DFT results

Q: What does r2SCAN give for Ca2EuNbO6 (space group R3)?
A: The atomic volume is 13.8 Å3/atom.

Task: estimate the HSE06 result for Na2MnGe2Se6 (space group I4/mcm).
Answer: computed lowest direct bandgap 2.39 eV

Q: What does r2SCAN+rVV10 give for Au3SeCl (space group R3m)?
A: The formation energy from the elements is -0.01 eV atom⁻¹.

Task: estimate the r2SCAN+U result for Sr2La2NiAlO8 (space group Cmmm).
Answer: mass per unit volume 6.15 g/cm³

Task: estimate the r2SCAN+rVV10 result for LiRuF6 (space group R-3).
Answer: mass per unit volume 3.95 g/cm³, energy relative to competing phases -102 meV per atom and energy of cohesion 4.06 eV atom⁻¹

Task: estimate the r2SCAN+U result for LiFeTiO4 (space group Cm).
Answer: mass per unit volume 3.94 g/cm³

Q: What does r2SCAN give for YMn6Au3 (space group P4/mmm)?
A: The formation energy from the elements is -0.34 eV atom⁻¹.

Q: What does r2SCAN+U give for Bi2MnFeO6 (space group Pc)?
A: The mass per unit volume is 8.29 g/cm³.

Task: estimate the r2SCAN result for LiSr2AlO4 (space group Cmc2_1).
Answer: atomic volume 13.5 Å3/atom

Task: estimate the r2SCAN result for K2SrSnI6 (space group C2).
Answer: atomic volume 47.8 Å3/atom

Q: What does r2SCAN give for CaIr4B4 (space group P4_2/n)?
A: The atomic volume is 12.7 Å3/atom.

Task: estimate the r2SCANh result for V6O11 (space group P-1).
Answer: computed energy gap 0.32 eV